Computed values

## diffusion of the interstitial H along the Σ5 (310)[001] symmetric tilt grain boundary in CsCl-type RuAl
GGA-PBEsol results
remark: not checked against measurements
migration activation energy Ea,m parallel to [001]: 0.36 eV
migration activation energy Ea,m parallel to [1-30]: 0.76 eV
excess migration barrier over bulk for the easiest direction: 0.18 eV
migration barrier in the easiest direction minus the bulk's, plus the segregation energy: -0.33 eV

## in-plane migration of the substitutional Mn plus Al-site vacancy pair along the Σ3 (111)[1-10] symmetric tilt boundary of IrAl with the CsCl structure
r²SCAN results
remark: not checked against measurements
migration activation energy Ea,m parallel to [1-10]: 1.38 eV
migration activation energy Ea,m parallel to [11-2]: 1.38 eV
excess migration barrier over bulk for the easiest direction: -1.75 eV
migration barrier in the easiest direction minus the bulk's, plus the segregation energy: 0.08 eV

## diffusion of the pair of substitutional Ti and a vacancy on Si sites along the (112)[1-10] symmetric tilt grain boundary in C11b WSi2
GGA-PBEsol results
remark: not checked against measurements; may depend on the cell's width
migration activation energy Ea,m parallel to [1-10]: 2.52 eV
excess migration barrier over bulk for the easiest direction: 1.28 eV
migration barrier in the easiest direction minus the bulk's, plus the segregation energy: -0.87 eV

## ZrC (#225), Sn diffusion by exchange with a vacancy, substitutional on the Zr site, paired with V_Zr
PBEsol on r²SCAN geometries results
remark: not checked against measurements; a lower path may be missing; activation energies built on it missed their lab check
3D migration barrier: 6.18 eV
highest saddle-point energy for solute jumps, relative to the most stable solute–vacancy pair: 4.55 eV

## RhSi (#62), Li diffusion by exchange with a vacancy, Si sublattice, paired with V_Si, lattice parameters b < a < c
r²SCAN results
remark: not checked against measurements; activation energies built on it missed their lab check
energy barrier for migration parallel to [010]: 0.74 eV
upper-bound activation energy for migration in three dimensions: 1.65 eV
highest saddle-point energy for solute jumps, relative to the most stable solute–vacancy pair: 0.34 eV

## NbSi2 (#180), interstitial Ge diffusion
r²SCAN results
remark: not checked against measurements
energy barrier for migration parallel to [001]: 0.90 eV
3D migration barrier: 1.27 eV
dissolution energy of Ge at the rate-limiting saddle point (reference: bulk germanium): 4.55 eV
energy of the true interstitial relative to the lowest-energy configuration, in which it occupies a host site: 0.38 eV
interstitial migration energy Em along a path that never takes a substitutional site: 1.70 eV

## Nb2N (#162), Cd diffusion by exchange with a vacancy, substitutional on the Nb site, paired with V_Nb
optB86b-vdW on r²SCAN geometries results
remark: not checked against measurements; activation energies built on it missed their lab check
barrier to migration parallel to the (001) plane: 3.35 eV
upper-bound activation energy for migration in three dimensions: 3.72 eV
highest saddle-point energy for solute jumps, relative to the most stable solute–vacancy pair: 0.90 eV

## ScAl (Pm-3m), Mo migration by the vacancy mechanism, starting from Mo on Sc's site and a vacancy of Sc, whose lowest pair has Mo moved to Al's site
RPBE on r²SCAN geometries results
remark: not checked against measurements; the whole cell distorts, so it may depend on the cell's size; activation energies built on it missed their lab check
3D migration barrier: 1.80 eV
highest saddle-point energy for solute jumps, relative to the most stable solute–vacancy pair: 1.84 eV

## V2N (P-31m), Mo migration by the vacancy mechanism, on V's site, paired with a vacancy of V
HSE06 on r²SCAN geometries results
remark: not checked against measurements; a lower path may be missing; a hybrid on so coarse a k-mesh is unreliable in a metal; activation energies built on it missed their lab check
barrier to migration parallel to the (001) plane: 3.01 eV

## CoSi2 (Fm-3m), Hf migration by the vacancy mechanism, starting from Hf on Co's site and a vacancy of Co, whose lowest pair has Hf moved to Si's site
RPBE on r²SCAN geometries results
remark: not checked against measurements; a structure wasn't relaxed in its final electronic state; an upper bound; activation energies built on it missed their lab check
3D migration barrier: 2.75 eV
highest saddle-point energy for solute jumps, relative to the most stable solute–vacancy pair: 1.91 eV

## MgO (Fm-3m), Ca migration by the vacancy mechanism, path: the lowest for long-range travel, on Mg's site, paired with a vacancy of Mg, charge -2
GGA-PBEsol results
remark: not checked against measurements
diffusion barrier: 2.26 eV
pressure derivative of the migration barrier, dE_m/dP: 3.2 Å^3
lowest slope of migration energy vs. tensile biaxial strain in the (001) plane among hop orientations: -149 meV/%
highest slope of migration energy vs. tensile biaxial strain in the (001) plane among hop orientations: 10 meV/%
(∂Em/∂ε)_min over orientations, uniaxial stress along [110], tension positive: -203 meV/%
highest change in migration barrier per unit tensile strain over all orientations, uniaxial stress along [110]: 63 meV/%

## TiSi (#62), Ir diffusion by exchange with a vacancy, replacing silicon, paired with a silicon vacancy, with b < c < a
RPBE on r²SCAN geometries results
remark: not checked against measurements; an upper bound; activation energies built on it missed their lab check
energy barrier for migration parallel to [010]: 2.78 eV
upper-bound activation energy for migration in three dimensions: 3.01 eV
highest saddle-point energy for solute jumps, relative to the most stable solute–vacancy pair: 2.74 eV

## in-plane diffusion of the O vacancy within the (100) twin boundary in monoclinic ZrO2, net charge +2 e
HSE results
remark: the same calculation in r2SCAN missed its lab check; no finite-size charge correction
migration activation energy Ea,m parallel to [010]: 0.90 eV
migration activation energy Ea,m parallel to [001]: 0.75 eV
excess migration barrier over bulk for the easiest direction: 0.00 eV

## Zr (#194), Fe diffusion by exchange with a vacancy, substitutional on the Zr site, paired with V_Zr
optB86b-vdW on r²SCAN geometries results
remark: not checked against measurements
barrier to migration parallel to the (001) plane: 0.69 eV
upper-bound activation energy for migration in three dimensions: 0.69 eV
highest saddle-point energy for solute jumps, relative to the most stable solute–vacancy pair: 0.71 eV
vacancy–solute binding energy, positive for attraction: 0.06 eV

## Mo2N (#141), interstitial Cr diffusion
r²SCAN results
remark: not checked against measurements; the host's order may not be its lowest; the perfect host can distort, which makes this less sure; the ideal crystal is unstable in this method
energy barrier for migration parallel to [001]: 0.55 eV
3D migration barrier: 0.66 eV
dissolution energy of Cr at the rate-limiting saddle point (reference: bulk chromium): 5.08 eV

## sphalerite (ZnS), vacancy-assisted diffusion of substitutional Sn on Zn sites, path: the lowest for long-range travel, charge 0
GGA-PBEsol results
remark: not checked against measurements
diffusion barrier: 1.34 eV

## diffusion of the pair of substitutional Ru and a vacancy on Al sites along the Σ5 (310)[001] symmetric tilt grain boundary in CsCl-type RhAl
r²SCAN results
remark: not checked against measurements; not relaxed in its magnetic state
migration activation energy Ea,m parallel to [001]: 0.76 eV

## diffusion of the pair of substitutional Si and a vacancy on Cu sites along the (101)[010] symmetric tilt grain boundary in θ-CuAl2
GGA-PBEsol results
remark: not checked against measurements; a path might leave an antisite behind; a lower structure of the clean boundary exists; a lower path may exist
migration activation energy Ea,m parallel to [010]: 1.52 eV
migration activation energy Ea,m parallel to [-101]: 1.52 eV
excess migration barrier over bulk for the easiest direction: 0.49 eV
migration barrier in the easiest direction minus the bulk's, plus the segregation energy: 0.47 eV

## TiSi2 (Fddd), Sb migration by the vacancy mechanism, on Si's site, paired with a vacancy of Si, axes a < b < c
PBEsol on r²SCAN geometries results
remark: not checked against measurements; activation energies built on it missed their lab check
barrier to migration parallel to the (001) plane: 1.05 eV
upper-bound activation energy for migration in three dimensions: 1.12 eV
highest saddle-point energy for solute jumps, relative to the most stable solute–vacancy pair: 0.84 eV

## diffusion of the pair of substitutional C and a vacancy on Si sites along the coincidence interface of tetragonal WSi2(110) with Ti-terminated TiN(111), near-coincidence 4:9 cell, rotated through 0.2°, TiN layer under 1.2% and 0.4% in-plane strain
GGA-PBEsol results
remark: the same calculation in r2SCAN missed its lab check; an idealized interface
migration activation energy Ea,m parallel to [-111]: 2.13 eV
in-plane migration barrier perpendicular to [-111]: 2.13 eV
excess migration barrier over bulk for the easiest direction: 0.20 eV
migration barrier in the easiest direction minus the bulk's, plus the segregation energy: -1.01 eV

## Nb4N3 (#139), interstitial Re diffusion
RPBE on r²SCAN geometries results
remark: not checked against measurements; a lower path may be missing
barrier to migration parallel to the (001) plane: 2.32 eV
3D migration barrier: 2.75 eV
dissolution energy of Re at the rate-limiting saddle point (reference: bulk rhenium): 9.32 eV

## Ta2AlC (#194), interstitial Mg diffusion
optB86b-vdW on r²SCAN geometries results
remark: not checked against measurements
barrier to migration parallel to the (001) plane: 0.44 eV
upper-bound activation energy for migration in three dimensions: 8.46 eV
dissolution energy of Mg at the rate-limiting saddle point (reference: bulk magnesium): 3.34 eV

## WN (Pm-3m), Na migration by the interstitial mechanism
optB86b-vdW on r²SCAN geometries results
remark: not checked against measurements
3D migration barrier: 6.71 eV
dissolution energy of Na at the rate-limiting saddle point (reference: bulk sodium): 7.35 eV

## Nb (#229), Be diffusion by exchange with a vacancy, substitutional on the Nb site, paired with V_Nb
optB86b-vdW on r²SCAN geometries results
remark: not checked against measurements
3D migration barrier: 0.91 eV
highest saddle-point energy for solute jumps, relative to the most stable solute–vacancy pair: 0.91 eV
vacancy–solute binding energy, positive for attraction: 0.41 eV